Simulation summary

With DD-RSH-CAM, we obtain for interstitial K in InAl3P4 (space group P-43m) (an ordered alloy) (remark: this charge state isn't settled) a distance from the K atom to its nearest neighbour, P (charge -1) of 2.76 Å.